DFT results

HfO2 in the polar orthorhombic Pca2_1 structure with La replacing 3.12% and Gd replacing 3.12% of the cations, charge-balanced by vacancies on 1.56% of the O sites, σ = 0, single SQS configuration, Hf30LaGdO63 by r²SCAN+rVV10 => mean Born dynamical charge of La 4.24 e, mean Born dynamical charge of Hf 5.18 e, mean Born dynamical charge of Gd 4.03 e, mean Born dynamical charge of O -2.60 e
Hf0.5Zr0.5O2 in the polar orthorhombic Pca2_1 structure with La replacing 6.25% and Ga replacing 6.25% of the cations, charge-balanced by vacancies on 3.12% of the O sites, σ = 0, single SQS configuration, Hf14Zr14La2Ga2O62 by r²SCAN+rVV10 => mean Born dynamical charge of La 4.25 e, mean Born dynamical charge of Hf 5.17 e, mean Born dynamical charge of Zr 5.29 e, mean Born dynamical charge of Ga 3.49 e, mean Born dynamical charge of O -2.61 e
La-doped, O-deficient tetragonal ZrO2 (P42/nmc) with La on 12.5% of cation sites and compensating vacancies on 3.12% of O sites, in-plane cell vectors of the polar phase's (111) plane scaled by -2% biaxial strain, own orientation of lowest energy, one special quasi-random Zr28La4O62 cell by r²SCAN+rVV10 (remark: the tetragonal cell is distorted, and is tetragonal only on average) => mean Born dynamical charge of La 4.25 e, mean Born dynamical charge of Zr 5.39 e, mean Born dynamical charge of O -2.71 e
P21/c monoclinic phase of ZrO2 with La dopants at 6.25% of cation sites and charge-neutralizing O vacancies at 1.56% of sites, in-plane cell vectors of the polar phase's (001) plane scaled by +1% biaxial strain, own orientation of lowest energy, one special quasi-random Zr30La2O63 cell by r²SCAN+rVV10 => mean Born dynamical charge of La 4.33 e, mean Born dynamical charge of Zr 5.27 e, mean Born dynamical charge of O -2.65 e
La-doped, O-deficient tetragonal HfO2 (P42/nmc) with La on 6.25% of cation sites and compensating vacancies on 1.56% of O sites, in-plane cell vectors of the polar phase's (001) plane scaled by -3% biaxial strain, own orientation of lowest energy, one special quasi-random Hf30La2O63 cell by r²SCAN+rVV10 (remark: the tetragonal cell is distorted, and is tetragonal only on average) => mean Born dynamical charge of La 4.26 e, mean Born dynamical charge of Hf 5.24 e, mean Born dynamical charge of O -2.63 e
tetragonal (P42/nmc) HfO2 with La on 12.5% of the cation sites and compensating vacancies on 3.12% of the O sites, clamped to the polar phase's (001) plane at -2% biaxial strain, in its own lowest orientation, one quasi-random Hf28La4O62 cell by r²SCAN+rVV10 (remark: the tetragonal cell is distorted, and is tetragonal only on average) => mean Born dynamical charge of La 4.24 e, mean Born dynamical charge of Hf 5.20 e, mean Born dynamical charge of O -2.62 e
P21/c HfO2 co-doped with 12.5% La and 6.25% Ti on the cation sublattice, charge-compensated by vacancies on 3.12% of O sites, σ = 0, single SQS configuration, Hf26La4Ti2O62 by r²SCAN+rVV10 => mean Born dynamical charge of La 4.29 e, mean Born dynamical charge of Hf 5.13 e, mean Born dynamical charge of Ti 5.02 e, mean Born dynamical charge of O -2.59 e
Hf0.5Zr0.5O2 in the polar orthorhombic Pca2_1 structure with La replacing 3.12% and Sc replacing 3.12% of the cations, charge-balanced by vacancies on 1.56% of the O sites, σ = 0, single SQS configuration, Hf15Zr15LaScO63 by r²SCAN+rVV10 => mean Born dynamical charge of La 4.25 e, mean Born dynamical charge of Hf 5.23 e, mean Born dynamical charge of Zr 5.31 e, mean Born dynamical charge of Sc 4.04 e, mean Born dynamical charge of O -2.64 e